According to r2SCAN+rVV10, La5As4Se (space group #12) has a La 5d partial density of states at the Fermi level per eV per La atom of 0.36, a La 4f partial density of states at the Fermi level per eV per La atom of 0.047, an As 4s partial density of states at the Fermi level per eV per As atom of 0.001, an As 4p partial density of states at the Fermi level per eV per As atom of 0.060 and a Se 4p partial density of states at the Fermi level per eV per Se atom of 0.036.

According to r2SCAN, La2MgAl3 (space group #166) has a La 5d partial density of states at the Fermi level per eV per La atom of 0.77, a La 4f partial density of states at the Fermi level per eV per La atom of 0.084 and an Al 3p partial density of states at the Fermi level per eV per Al atom of 0.33.

According to r2SCAN, η-TiNi3 (space group P63/mmc) has a Ti 3d partial density of states at the Fermi level per eV per Ti atom of 0.13 and a Ni 3d partial density of states at the Fermi level per eV per Ni atom of 0.12.

At the r2SCAN level, Sc4HfPd5 (space group #123) shows a Sc 3d partial density of states at the Fermi level per eV per Sc atom of 0.80, a Hf 5d partial density of states at the Fermi level per eV per Hf atom of 1.15 and a Pd 4d partial density of states at the Fermi level per eV per Pd atom of 0.22.

At the r2SCAN level, SrIrCuGa (space group #160) shows a Sr 4d partial density of states at the Fermi level per eV per Sr atom of 0.31, an Ir 5d partial density of states at the Fermi level per eV per Ir atom of 0.57, a Cu 3d partial density of states at the Fermi level per eV per Cu atom of 0.12, a Ga 4s partial density of states at the Fermi level per eV per Ga atom of 0.050 and a Ga 4p partial density of states at the Fermi level per eV per Ga atom of 0.52.

At the r2SCAN level, Sc4Ti2Ge3C3 (space group #15) shows a Sc 3d partial density of states at the Fermi level per eV per Sc atom of 0.60, a Ti 3d partial density of states at the Fermi level per eV per Ti atom of 0.73, a Ge 4s partial density of states at the Fermi level per eV per Ge atom of 0.010, a Ge 4p partial density of states at the Fermi level per eV per Ge atom of 0.24 and a C 2p partial density of states at the Fermi level per eV per C atom of 0.044.

According to r2SCAN, PdCu4Al5 (space group #123) has a Pd 4d partial density of states at the Fermi level per eV per Pd atom of 0.098, a Cu 3d partial density of states at the Fermi level per eV per Cu atom of 0.064 and an Al 3p partial density of states at the Fermi level per eV per Al atom of 0.19.

According to r2SCAN, Ti4IrAl (space group #12) has a Ti 3d partial density of states at the Fermi level per eV per Ti atom of 0.68, an Ir 5d partial density of states at the Fermi level per eV per Ir atom of 0.39 and an Al 3p partial density of states at the Fermi level per eV per Al atom of 0.26.

At the r2SCAN level, YCoAl (space group #62) shows an Y 4d partial density of states at the Fermi level per eV per Y atom of 0.34, a Co 3d partial density of states at the Fermi level per eV per Co atom of 0.51 and an Al 3p partial density of states at the Fermi level per eV per Al atom of 0.26.

According to r2SCAN, La6NiGe2 (space group #189) has a La 5d partial density of states at the Fermi level per eV per La atom of 1.18, a La 4f partial density of states at the Fermi level per eV per La atom of 0.14, a Ni 3d partial density of states at the Fermi level per eV per Ni atom of 0.70, a Ge 4s partial density of states at the Fermi level per eV per Ge atom of 0.016 and a Ge 4p partial density of states at the Fermi level per eV per Ge atom of 0.23.

According to r2SCAN+rVV10, La3BiNSe (space group #11) has a La 5d partial density of states at the Fermi level per eV per La atom of 0.69, a La 4f partial density of states at the Fermi level per eV per La atom of 0.082, a Bi 6s partial density of states at the Fermi level per eV per Bi atom of 0.004, a Bi 6p partial density of states at the Fermi level per eV per Bi atom of 0.11, a N 2p partial density of states at the Fermi level per eV per N atom of 0.096 and a Se 4p partial density of states at the Fermi level per eV per Se atom of 0.058.

At the r2SCAN level, Ti6MnFe5 (space group Cmmm) shows a Ti 3d partial density of states at the Fermi level per eV per Ti atom of 0.13, a Mn 3d partial density of states at the Fermi level per eV per Mn atom of 0.22 and a Fe 3d partial density of states at the Fermi level per eV per Fe atom of 0.14.

At the r2SCAN level, Sc2Ru3Ir (space group #194) shows a Sc 3d partial density of states at the Fermi level per eV per Sc atom of 0.38, a Ru 4d partial density of states at the Fermi level per eV per Ru atom of 1.05 and an Ir 5d partial density of states at the Fermi level per eV per Ir atom of 0.56.

According to r2SCAN+rVV10, HfNbSe4 (space group #12) has a Hf 5d partial density of states at the Fermi level per eV per Hf atom of 0.34, a Nb 4d partial density of states at the Fermi level per eV per Nb atom of 1.31 and a Se 4p partial density of states at the Fermi level per eV per Se atom of 0.15.

According to r2SCAN, Ca2Pt5InAl2 (space group #127) has a Ca 3d partial density of states at the Fermi level per eV per Ca atom of 0.23, a Pt 5d partial density of states at the Fermi level per eV per Pt atom of 0.22, an In 5s partial density of states at the Fermi level per eV per In atom of 0.088, an In 5p partial density of states at the Fermi level per eV per In atom of 0.30 and an Al 3p partial density of states at the Fermi level per eV per Al atom of 0.24.

According to r2SCAN, BaCu4Ge2 (space group #65) has a Ba 5d partial density of states at the Fermi level per eV per Ba atom of 0.40, a Cu 3d partial density of states at the Fermi level per eV per Cu atom of 0.13, a Ge 4s partial density of states at the Fermi level per eV per Ge atom of 0.040 and a Ge 4p partial density of states at the Fermi level per eV per Ge atom of 0.62.